Simulation summary

Calculations on hexagonal SrHfO<sub>3</sub> (space group P6<sub>3</sub>/mmc, no. 194) (lattice fixed to that of SrTiO<sub>3</sub>) with PBEsol yield an electron effective mass of 0.48 m₀.

Calculations on monoclinic InAlO<sub>3</sub> (space group Cm, no. 8) (uniaxial [001] strain of -2.25%, laterally clamped) with PBE yield an electron effective mass of 0.27 m₀.

With PBE, we obtain for rhombohedral AgLiNb<sub>2</sub>O<sub>6</sub> (space group R3, no. 146) (lattice fixed to that of NaLiNb<sub>2</sub>O<sub>6</sub>) (remark: doubtful) an electron effective mass of 1.79 m₀.

With LDA, we obtain for 4H-SiC (space group P63mc) (+2% biaxial strain in the (11-20) plane, other dimensions held) an electron effective mass of 0.36 m₀. Experiment gives unstrained SiC (4H, P63mc) an electron mass of 0.4 m_e (per valley with 3 valleys, used for Richardson constant on (0001)).

Calculations on Zn2SnGeN4 (space group Pc) (-1.5% biaxial strain in the (010) plane, other dimensions held) with PBE+D3 yield an electron effective mass of 0.12 m₀.

Calculations on WMo3O12 (space group Pm) (+1.5% biaxial strain in the (001) plane, other dimensions held) with r2SCAN+rVV10 yield an electron effective mass of 1.14 m₀.

Calculations on orthorhombic Ta<sub>2</sub>O<sub>5</sub> (space group Pmmn, no. 59) (+0.75% [001] uniaxial strain) with revPBE yield an electron effective mass of 0.46 m₀.

With r2SCAN, we obtain for MgAl<sub>2</sub>O<sub>4</sub> spinel an electron effective mass of 0.39 m₀.